Simulation summary

At the optB86b-vdW on r2SCAN geometries level, Hf impurity in dinickel silicide (Ni₂Si) (space group Pnma) (element-rich limits at μ_i = μ_i(pure element) or where a vacancy formation energy reaches zero, other compounds neglected) (remark: the same calculation in r2SCAN missed its lab check) shows an equilibrium activation energy of diffusion by Ni vacancies, from its most stable site (Ni-rich) of 4.16 eV and an equilibrium activation energy of diffusion by Ni vacancies, from its most stable site (Si-rich) of 1.82 eV.

According to RPBE on r2SCAN geometries, dissolved Ti in Ni2Al3 (space group P-3m1) (rich limits set by the pure elements or spontaneous vacancies, ignoring other compounds) (remark: the same calculation in r2SCAN missed its lab check; this route is in doubt) has an equilibrium activation energy of diffusion by Ni vacancies, from its most stable site (Ni-rich) of 5.99 eV, an equilibrium activation energy of diffusion by Al vacancies, from its most stable site (Ni-rich) of 2.38 eV, an equilibrium activation energy of diffusion by Ni vacancies, from its most stable site (Al-rich) of 2.03 eV and an equilibrium activation energy of diffusion by Al vacancies, from its most stable site (Al-rich) of 3.37 eV.

According to RPBE on r2SCAN geometries, dissolved Na in Ni3Si (space group Pm-3m) (rich limits set by the pure elements or spontaneous vacancies, ignoring other compounds) (remark: the same calculation in r2SCAN missed its lab check; this route is in doubt) has an equilibrium activation energy of diffusion by Ni vacancies, from its most stable site (Ni-rich) of 2.88 eV and an equilibrium activation energy of diffusion by Ni vacancies, from its most stable site (Si-rich) of 1.53 eV.